Computed values

When FeVO3 (P-1) is calculated with r2SCAN+U, the volume per atom is 10.4 Å³/atom. We ran r2SCAN+rVV10 on Ba10Ge2O11 (R-3m) and found that its volume per atom is 20.8 Å³/atom. When InNbO3 (Pm-3m) is calculated with r2SCAN, the volume per atom is 13.2 Å³/atom. When NaYMgGe2Se6 (P312) is calculated with r2SCAN+rVV10, the volume per atom is 26.7 Å³/atom.